| Compound | Case | Functional | Remark | Defect charge stable across the Si bandgap [e] |
|---|---|---|---|---|
| near-interface O interstitial in HfO2/Si(001) | 0.7 Å into the Si from interface 1, the upper (001) face of Si against HfO2, bonded to 2 Si at charge 0, bonded to 1 Hf + 2 Si at charge -2 | DFT-HSE06 | one site in one model; shallow levels aren't counted | 0.00 |
| Si dangling bond (backed by two Si and one O) with Al in place of the Si near the interface of HfO2/SiO2 on Si(001) | 0.5 Å into the silicon from its lower (001) interface with SiO2 (interface 4) | HISS | one site in one model; shallow levels aren't counted | 0.00 |